fluorinated (-111)-oriented slab of monoclinic ZrO2 with 18.0 × 10¹⁴ fluorine atoms per cm², reaction Zr* + 4 F* + HI(g) → Zr vacancy + ZrF3I(g) + HF(g) at a top Zr atom (originally bonded to 6 F; already out on the surface, 6.4 Å from its lattice site), rebuilt surface, 1.33 nm² simulation cell; RPBE//r2SCAN+rVV10 (remark: r2SCAN+rVV10 missed its lab check on which materials etch; the surface has many rebuilt forms, and lower ones may exist; the surface is metastable, as it has a lower form); energy of the overall reaction per atom removed 1.26 eV
SrF2 (111) surface, reaction Sr* + 2 F* + PEt3(g) → Sr vacancy + SrF2(PEt3)(g) at a top Sr atom (originally bonded to 7 F), 1.29 nm² surface cell; r2SCAN+rVV10 (remark: not checked against measurements); energy of the overall reaction per atom removed 5.94 eV